DFT (r2SCAN) predicts that a free-standing [100] nanowire (d = 0.62 nm) of tungsten (space group Im-3m, No. 229) (periodic cell containing 6 atoms) has a fraction of bulk bonds broken in the ideal cut (bond cutoff 3.3 Å) of 43 % and a proportion of under-coordinated atoms in the unrelaxed, as-cut geometry of 100 %.
DFT (r2SCAN) gives a free-standing [100] nanowire (d = 0.46 nm) of scandium trialuminide (space group Pm-3m, No. 221) (4-atom Al₃Sc repeat unit) a fraction of bulk bonds broken in the ideal cut (bond cutoff 3.47 Å) of 58 % and a proportion of under-coordinated atoms in the unrelaxed, as-cut geometry of 100 %.
DFT (r2SCAN) predicts that a free-standing [10-10] nanowire (d = 0.63 nm) of molybdenum phosphide (space group P-6m2, No. 187) (12-atom Mo₆P₆ repeat unit) has a fraction of bulk bonds broken in the ideal cut (bond cutoff 2.94 Å) of 39 % and a proportion of under-coordinated atoms in the unrelaxed, as-cut geometry of 92 %.
DFT (r2SCAN) predicts that a free-standing [2-1-10] nanowire (d = 1.51 nm) of ruthenium (space group P6₃/mmc, No. 194) (periodic cell containing 36 atoms) has a fraction of bulk bonds broken in the ideal cut (bond cutoff 3.17 Å) of 16 % and a proportion of under-coordinated atoms in the unrelaxed, as-cut geometry of 50 %.
DFT (r2SCAN) gives a free-standing 1.71 nm diameter [110] nanowire of Mo (space group Im-3m) (65 atoms per repeat) a fraction of bulk bonds broken in the ideal cut (bond cutoff 3.28 Å) of 17 % and a proportion of under-coordinated atoms in the unrelaxed, as-cut geometry of 52 %.
DFT (r2SCAN) predicts that a free-standing 0.63 nm diameter [110] nanowire of Ta (space group Im-3m) (8 atoms per repeat) has a fraction of bulk bonds broken in the ideal cut (bond cutoff 3.44 Å) of 46 % and a proportion of under-coordinated atoms in the unrelaxed, as-cut geometry of 100 %.
DFT (r2SCAN) predicts that a free-standing [100] nanowire (d = 1.84 nm) of ruthenium aluminide (space group Pm-3m, No. 221) (60-atom Al₃₀Ru₃₀ repeat unit) has a fraction of bulk bonds broken in the ideal cut (bond cutoff 3.1 Å) of 14 % and a proportion of under-coordinated atoms in the unrelaxed, as-cut geometry of 47 %.
DFT (r2SCAN) gives a free-standing [10-10] nanowire (d = 0.46 nm) of tungsten carbide (space group P-6m2, No. 187) (8-atom W₄C₄ repeat unit) a fraction of bulk bonds broken in the ideal cut (bond cutoff 2.64 Å) of 50 % and a proportion of under-coordinated atoms in the unrelaxed, as-cut geometry of 100 %.
DFT (PBEsol) predicts that a free-standing [100] nanowire (d = 0.96 nm) of cobalt aluminide (space group Pm-3m, No. 221) (18-atom Al₉Co₉ repeat unit) has a fraction of bulk bonds broken in the ideal cut (bond cutoff 2.93 Å) of 25 % and a proportion of under-coordinated atoms in the unrelaxed, as-cut geometry of 78 %.
DFT (r2SCAN) gives a free-standing [111] nanowire (d = 0.45 nm) of aluminum (space group Fm-3m, No. 225) (periodic cell containing 7 atoms) a fraction of bulk bonds broken in the ideal cut (bond cutoff 3.38 Å) of 57 % and a proportion of under-coordinated atoms in the unrelaxed, as-cut geometry of 100 %.
DFT (r2SCAN) predicts that a free-standing 0.96 nm diameter [111] nanowire of RhAl (space group Pm-3m) (28 atoms per repeat, as Al14Rh14) has a fraction of bulk bonds broken in the ideal cut (bond cutoff 3.09 Å) of 27 % and a proportion of under-coordinated atoms in the unrelaxed, as-cut geometry of 71 %.
DFT (r2SCAN) gives a free-standing [110] nanowire (d = 0.55 nm) of cobalt monosilicide (space group P2₁3, No. 198) (14-atom Co₇Si₇ repeat unit) a fraction of bulk bonds broken in the ideal cut (bond cutoff 2.75 Å) of 43 % and a proportion of under-coordinated atoms in the unrelaxed, as-cut geometry of 100 %.
DFT (r2SCAN) gives a free-standing [110] nanowire (d = 1.07 nm) of rhodium silicide (space group P2₁3, No. 198) (46-atom Rh₂₃Si₂₃ repeat unit) a fraction of bulk bonds broken in the ideal cut (bond cutoff 2.98 Å) of 24 % and a proportion of under-coordinated atoms in the unrelaxed, as-cut geometry of 70 %.
DFT (r2SCAN) gives a free-standing 0.99 nm diameter [111] nanowire of Nb (space group Im-3m) (12 atoms per repeat) a fraction of bulk bonds broken in the ideal cut (bond cutoff 3.45 Å) of 29 % and a proportion of under-coordinated atoms in the unrelaxed, as-cut geometry of 75 %.
DFT (r2SCAN) predicts that a free-standing 0.57 nm diameter [111] nanowire of IrAl (space group Pm-3m) (10 atoms per repeat, as Al5Ir5) has a fraction of bulk bonds broken in the ideal cut (bond cutoff 3.11 Å) of 46 % and a proportion of under-coordinated atoms in the unrelaxed, as-cut geometry of 100 %.
DFT (r2SCAN) predicts that a free-standing [2-1-10] nanowire (d = 0.63 nm) of osmium (space group P6₃/mmc, No. 194) (periodic cell containing 6 atoms) has a fraction of bulk bonds broken in the ideal cut (bond cutoff 3.21 Å) of 39 % and a proportion of under-coordinated atoms in the unrelaxed, as-cut geometry of 100 %.
DFT (r2SCAN) gives a free-standing [100] nanowire (d = 2.14 nm) of nickel monoaluminide (space group Pm-3m, No. 221) (88-atom Al₄₄Ni₄₄ repeat unit) a fraction of bulk bonds broken in the ideal cut (bond cutoff 2.97 Å) of 11 % and a proportion of under-coordinated atoms in the unrelaxed, as-cut geometry of 41 %.
DFT (r2SCAN) predicts that a free-standing [110] nanowire (d = 0.96 nm) of niobium arsenide (space group I4₁md, No. 109) (20-atom Nb₁₀As₁₀ repeat unit) has a fraction of bulk bonds broken in the ideal cut (bond cutoff 3.16 Å) of 23 % and a proportion of under-coordinated atoms in the unrelaxed, as-cut geometry of 70 %.
DFT (r2SCAN) gives a free-standing [110] nanowire (d = 0.55 nm) of silver (space group Fm-3m, No. 225) (periodic cell containing 4 atoms) a fraction of bulk bonds broken in the ideal cut (bond cutoff 3.48 Å) of 46 % and a proportion of under-coordinated atoms in the unrelaxed, as-cut geometry of 100 %.
DFT (PBEsol) gives a free-standing [0001] nanowire (d = 0.85 nm) of cobalt (space group P6₃/mmc, No. 194) (periodic cell containing 22 atoms) a fraction of bulk bonds broken in the ideal cut (bond cutoff 2.92 Å) of 27 % and a proportion of under-coordinated atoms in the unrelaxed, as-cut geometry of 82 %.
DFT (r2SCAN) gives a free-standing [100] nanowire (d = 0.8 nm) of copper dialuminide (space group I4/mcm, No. 140) (21-atom Al₁₄Cu₇ repeat unit) a fraction of bulk bonds broken in the ideal cut (bond cutoff 3.06 Å) of 32 % and a proportion of under-coordinated atoms in the unrelaxed, as-cut geometry of 76 %.
DFT (r2SCAN) predicts that a free-standing [110] nanowire (d = 0.8 nm) of tantalum arsenide (space group I4₁md, No. 109) (14-atom Ta₇As₇ repeat unit) has a fraction of bulk bonds broken in the ideal cut (bond cutoff 3.13 Å) of 29 % and a proportion of under-coordinated atoms in the unrelaxed, as-cut geometry of 86 %.
DFT (r2SCAN) gives a free-standing [110] nanowire (d = 0.81 nm) of rhodium (space group Fm-3m, No. 225) (periodic cell containing 10 atoms) a fraction of bulk bonds broken in the ideal cut (bond cutoff 3.23 Å) of 30 % and a proportion of under-coordinated atoms in the unrelaxed, as-cut geometry of 80 %.
DFT (r2SCAN) gives a free-standing [110] nanowire (d = 1.33 nm) of gold (space group Fm-3m, No. 225) (periodic cell containing 23 atoms) a fraction of bulk bonds broken in the ideal cut (bond cutoff 3.5 Å) of 20 % and a proportion of under-coordinated atoms in the unrelaxed, as-cut geometry of 61 %.
DFT (r2SCAN) predicts that a free-standing [110] nanowire (d = 0.42 nm) of niobium phosphide (space group I4₁md, No. 109) (4-atom Nb₂P₂ repeat unit) has a fraction of bulk bonds broken in the ideal cut (bond cutoff 3.06 Å) of 50 % and a proportion of under-coordinated atoms in the unrelaxed, as-cut geometry of 100 %.
DFT (r2SCAN) predicts that a free-standing 0.47 nm diameter [010] nanowire of IrSi (space group Pnma) (4 atoms per repeat, as Ir2Si2) has a fraction of bulk bonds broken in the ideal cut (bond cutoff 2.89 Å) of 50 % and a proportion of under-coordinated atoms in the unrelaxed, as-cut geometry of 100 %.
DFT (r2SCAN) predicts that a free-standing 0.65 nm diameter [100] nanowire of Ir (space group Fm-3m) (9 atoms per repeat) has a fraction of bulk bonds broken in the ideal cut (bond cutoff 3.27 Å) of 41 % and a proportion of under-coordinated atoms in the unrelaxed, as-cut geometry of 89 %.
DFT (r2SCAN) gives a free-standing 1.32 nm diameter [110] nanowire of CoSi2 (space group Fm-3m) (41 atoms per repeat, as Co14Si27) a fraction of bulk bonds broken in the ideal cut (bond cutoff 2.76 Å) of 17 % and a proportion of under-coordinated atoms in the unrelaxed, as-cut geometry of 59 %.
DFT (r2SCAN) predicts that a free-standing [111] nanowire (d = 0.42 nm) of trimolybdenum silicide (space group Pm-3n, No. 223) (8-atom Mo₆Si₂ repeat unit) has a fraction of bulk bonds broken in the ideal cut (bond cutoff 3.28 Å) of 63 % and a proportion of under-coordinated atoms in the unrelaxed, as-cut geometry of 100 %.
DFT (r2SCAN) predicts that a free-standing [110] nanowire (d = 0.95 nm) of tungsten disilicide (space group I4/mmm, No. 139) (24-atom W₈Si₁₆ repeat unit) has a fraction of bulk bonds broken in the ideal cut (bond cutoff 3.13 Å) of 27 % and a proportion of under-coordinated atoms in the unrelaxed, as-cut geometry of 75 %.